DFT results

1. Sn₂Si₂Ge₃C (Cmm2): HSE06 hybrid DFT (remark: doubtful: it includes the strain energy of another functional's geometry) heat of formation 0.4 eV per atom
2. Hf3TiRh4As4 (P-43m): SOGGA11 double refraction (n_e − n_o) 0.000